[HSEsol] Sr₅O₂(AsO₃)(AsO₄) (space group P1): computed Eg (direct) = 4.25 eV, density = 4.59 g/cm³, decomposition energy ΔEd (compound minus competing phases) = 56 meV per atom
[DFT (r2SCAN)] NaZrNbSi₂As₂ (space group Pmm2), spin-unpolarized: density = 4.95 g/cm³, cohesive energy = 4.73 eV per atom, total density of states (TDOS) at EF = 0.244 per eV per atom
[r2SCAN+U] CrTiO3 (space group P-1): max. atomic moment = 2.46 μB, magnetic polarization J = 0.00 T, energy of the lowest non-ferromagnetic order relative to the ferromagnetic state = -8 meV per magnetic atom
[DFT (r2SCAN)] CsBaBiTeO₆ (space group F-43m): ΔEf = -1.76 eV per atom